First-principles data

DFT-PBE run on ordered Sc0.4In0.2Al0.4N (space group R-3m, rhombohedral), +3% shear strain between [11-20] and [1-100] finished: mean nearest-neighbor separation = 2.142 Å, minimum first-shell coordination distance d_min of N = 2.076 Å, longest N–neighbour distance in the first coordination sphere = 2.317 Å
SevenNet-0 (machine-learned potential) run on NdPd2Si2 (space group I4/mmm), +0.8% biaxial strain in the (001) plane finished: atomic volume = 18 Å³ per atom